First-principles data

With PBE, we obtain for Na₂OsO₄ (P6̄2m, no. 189) ((0001) biaxial strain, ε = -2.4%) a V/N of 11.9 Å^3/atom.
With HSE06@PBE, we obtain for ordered Sr₀.₅Ca₀.₅S₀.₅Te₀.₅ (R3m, no. 160) (uniaxial [0001] strain of +1%) a computed E_g of 2.40 eV.
Calculations on NbW₃Si₄ (Pmm2, no. 25) with PET-OMAD-S (machine-learned potential) yield a lowest optical phonon frequency at Γ (imaginary shown as negative) of 96.61 cm⁻¹.
Calculations on ordered Sc₀.₅In₀.₅N (P1̄, no. 2) with WC yield an E − E(C2/m ordering) of 1.192 meV atom⁻¹.
Calculations on Ta₄WTiC₆ (C2/m, no. 12) ((100) biaxial strain, ε = -2.4%) with r2SCAN yield a longest W–neighbour distance in the first coordination sphere of 2.224 angstrom and a strain along the (100) plane normal of 1.771 %.
Calculations on Ga₂Al₂NAs₃ (Amm2, no. 38) with PET-MAD-S 1.6+D3(BJ) (machine-learned potential) yield a heat of formation of -0.40 eV atom⁻¹.
Calculations on Li₁₆Nb₂N₈O (R3̄, no. 148) ((112̄0) biaxial strain, ε = -1.5%) with PBE yield a computed E_g of 3.42 eV.
With r²SCAN+rVV10, we obtain for an atomically thin sheet of MnNiCl₄ an IP of 6.69 eV.
With LDA, we obtain for Hf₃Mo₃C₂N₄ (P3m1, no. 156) an a of 2.969 angstrom, a lattice parameter c of 16.95 angstrom, a ρ_calc of 11.59 g/cm3, a nearest-neighbor distance averaged over all atoms of 2.199 angstrom, a shortest C nearest-neighbour distance of 2.166 angstrom and a longest C–neighbour distance in the first coordination sphere of 2.297 angstrom.
With r2SCAN, we obtain for Cd₅ZnS₆ (C2/m, no. 12) a computed E_g of 0.91 eV.
With PBE, we obtain for Ti₃Pt₃Ge₂Si (I4̄m2, no. 119) (+4.5% equibiaxial strain in (001), other strain components zero) a hole effective mass m_h* harmonically averaged over directions of 0.645 m0, a strain energy of 66.03 meV atom⁻¹ and a half-trace of the in-plane stress tensor (compression negative) of 12.18 GPa.
Calculations on CuRh2N2Cl2 (R3m) (+0.75% biaxial strain in the (11-20) plane) with PBEsol yield a V/N of 13.8 Å^3/atom.
Calculations on PtPdSi₂ (Pmc2₁, no. 26) (uniaxial [001] strain of -1%) with r2SCAN yield an a of 3.548 angstrom, a unit cell dimension b of 6.056 angstrom, a lattice parameter c of 5.545 angstrom, a ρ_calc of 9.969 g/cm3, a nearest-neighbor distance averaged over all atoms of 2.425 angstrom and a shortest Pd nearest-neighbour distance of 2.444 angstrom.
With PBEsol, we obtain for AuSbSSe (R3m, no. 160) (pressurized to 2 GPa) a V/N of 26.6 Å^3/atom.
With PBEsol, we obtain for Pb₇S₅Te₂ (C2/m, no. 12) (uniaxial [010] strain of -0.75%) a longest S–neighbour distance in the first coordination sphere of 3.079 angstrom and a mean transverse normal strain of 0.243 %.
Calculations on WGeSi (I4mm) with PBE yield a D(E) averaged from about 0.2 eV below to about 0.2 eV above E_F of 0.179 states/eV per atom and an average v_F of 4.708 10⁵ m/s.
With PBEsol, we obtain for Y₂CdS₄ thiospinel (remark: doubtful) an average ε_∞ of 6.450 and a static refractive index n(0) averaged over directions of 2.540.
Calculations on ZnSc₂O₄ spinel with r2SCAN yield a lowest optical phonon frequency at Γ (imaginary shown as negative) of 115.2 cm⁻¹.
With r2SCAN, we obtain for Al₃B₅N₈ (Pmm2, no. 25) an electron band mass of 0.66 m0.
Calculations on magnesium germanium nitride (R3m, no. 160) ((0001) biaxial strain, ε = +0.75%) with PBEsol yield a V/N of 12.1 Å^3/atom.
With PET-OMAD-S (machine-learned potential), we obtain for SrHfMo₂P₆ (Pma2, no. 28) (remark: without LO-TO splitting) a highest optical phonon frequency at Γ of 435 cm⁻¹.
With MACE-MPA-0 (machine-learned potential), we obtain for LaYScBiO₆ (Pm, no. 6) (remark: without LO-TO splitting) a highest optical phonon frequency at Γ of 583 cm⁻¹.
Calculations on ordered Sn₀.₅Ge₀.₅Se₀.₅Te₀.₅ (Pmn2₁, no. 31) ((010) biaxial strain, ε = -3%) with rev-vdW-DF2 yield a longest Sn–neighbour distance in the first coordination sphere of 2.862 angstrom and a strain along the (010) plane normal of 1.593 %.
Calculations on InBSbAs (P3m1, no. 156) with HSE06 yield a computed E_g of 0.00 eV.
Calculations on WVS₃Se (P3m1, no. 156) (uniaxial [112̄0] strain of +2%) with LDA yield a D(E) averaged from about 0.2 eV below to about 0.2 eV above E_F of 0.360 states/eV per atom, a spin polarization near the Fermi level of -23.47 % and a highest spin moment of any atom of 0.684 μB.
Calculations on In3AlGa2As6 (P31m) with r2SCAN yield a hole effective mass m_h* harmonically averaged over directions of 0.110 m0, a polycrystalline shear modulus in the Voigt-Reuss-Hill approximation of 35.02 GPa, a polycrystalline Young's modulus (Hill) of 88.77 GPa, a second-order elastic constant C11 of 112.4 GPa and a second-order elastic constant C12 of 42.76 GPa.
With PBEsol, we obtain for SrCaScIrO6 (F-43m) a magnetization M of 0.01 μB/atom.
Calculations on Sc₄YAl₂N₇ (R3m, no. 160) (pressurized to 4 GPa) with PBE yield a V/N of 10.9 Å^3/atom.
With PBE, we obtain for Pb2ZrTiO6 (I4/m) (+3% biaxial strain in the (001) plane, other dimensions held) a hole effective mass m_h* harmonically averaged over directions of 0.768 m0, a strain energy of 25.29 meV atom⁻¹ and a half-trace of the in-plane stress tensor (compression negative) of 9.361 GPa.
With SevenNet-l3i5 (machine-learned potential), we obtain for InGa6P2Sb5 (R3m) a bulk modulus B of 43 GPa.
With LDA, we obtain for Fe3NiO4 (Pmmm) (+1% biaxial strain in the (001) plane) (remark: doubtful) a D(E) averaged from about 0.2 eV below to about 0.2 eV above E_F of 0.827 states/eV per atom and a spin polarization near the Fermi level of -63.11 %.
Calculations on ZrMo3N4 (Cmmm) with PBE yield a D(E) averaged from about 0.2 eV below to about 0.2 eV above E_F of 0.612 states/eV per atom.